Calculations on the band of the O-H stretch of hydrogen-bonded OH bonded to Si (the higher in wavenumber of 2 such; 7 modes per cell) on α-quartz SiO2(0001) with 9.7 geminal silanols per nm² (1.4 nm² cell) with GGA-PBEsol (remark: not checked against measurements; rough, from few k-points) yield a per-cell infrared absorption intensity summed over x and y in the surface plane of 6600 km/mol.

Calculations on the band of the umbrella of GeH3 bonded to Si (one mode per cell) at the reacting site after the step GeH4(g) → GeH3* + H* (at an adatom and the nearest rest atom (bare Si and bare Si)) on clean Si(111)-2×2 with adatoms (1.5 nm² cell) with GGA-PBEsol (remark: not checked against measurements; the product may have lower forms; rough, from few k-points) yield a per-cell infrared absorption intensity summed over x and y in the surface plane of 0.1 km/mol.